First-principles data

Crystal & Case & Theory & Remark & ¹⁷O quadrupolar coupling constant C_Q [MHz] \\
\hline
a-InGaZnO$_{4}$ (cooling rate 3 K/ps) & O atom (bonded to 3 In; to 3 In and 1 Zn without the defect; 3.77 Å from the defect) at an O vacancy (charge +2; the missing O was bonded to 1 In, 1 Ga and 2 Zn; nearest metals Zn at 2.2 Å, In at 2.5 Å, Ga at 2.7 Å, Zn at 3.0 Å and In at 3.5 Å) & HSE06 on r²SCAN geometries & such values missed their lab check; a learned potential made the glass; includes a lasting rearrangement of the glass & 5.81 \\